Computed values

Cs2RbCdF6 (C2/m, No. 12) | HSE | ΔEf -2.30 eV per atom
Mg2FeH6 (Fm-3m) | GGA-PBEsol | effective mass of electrons 0.86 m0
Ca9Te2Se (C2/m, No. 12) | GGA-PBEsol | average DOS within approximately ±0.4 eV of the Fermi level 0.807 states/eV per atom | G_Hill 10.20 GPa | Hill Young's modulus EH 26.66 GPa | νH 0.307 | longitudinal sound speed in the polycrystalline material 3.752 km s⁻¹ | transverse wave speed cT in a polycrystalline solid 1.981 km s⁻¹
In2GaNAs2 (I-4m2, No. 119) | PET-MAD-S 1.6 (machine-learned potential) | G_Hill 37.17 GPa | Hill Young's modulus EH 96.08 GPa | elastic constant C11 139.6 GPa | elastic constant C12 33.81 GPa | elastic constant C13 60.10 GPa | elastic constant C33 107.6 GPa
Ti2Sn3S7Se3 (P3m1, No. 156), +1.5% uniaxial strain along [11-20], other dimensions held | revPBE0 (remark: doubtful: the cells may differ in a second way, such as a distortion that only some of them made, so their differences needn't come from the stated change) | calculated direct gap Eg,dir 1.696 eV
Ag2Zn3 (R-3m, No. 166) | HSE | average volume per atom 15.8 Å3/atom
NaAg2ScCl6 (R3, No. 146) | GGA-PBEsol (remark: without LO-TO splitting) | highest Γ-point phonon frequency 283 cm^-1
BS (Fmm2, No. 42) | HSE06+BSE | binding energy E_bind of the lowest momentum-direct exciton 0.364 eV | energy of the first bright exciton 3.803 eV | index of refraction at 589 nm (excitons included) 2.616
Ag2Ga2GeO6 (C2/m, No. 12) | OFR2 | average volume per atom 12.6 Å3/atom
SrPb5Te6 (C2/m, No. 12), +4.5% biaxial strain in the (010) plane | r²SCAN | lowest zone-center optical phonon frequency (negative if imaginary) -51.72 cm^-1 | ε∞ (isotropic average) 15.81 | directionally averaged long-wavelength refractive index 3.976
In3GaP2Sb2 (Pmm2) | PET-MAD-S 1.6 (machine-learned potential) | G_Hill 26.75 GPa | Hill Young's modulus EH 68.87 GPa | νH 0.287 | HV (empirical estimate) 4.039 GPa | longitudinal sound speed in the polycrystalline material 4.142 km s⁻¹ | transverse wave speed cT in a polycrystalline solid 2.263 km s⁻¹
AgAlSiTe4 (I-4, No. 82) | GGA-PBEsol | ΔEf -0.19 eV per atom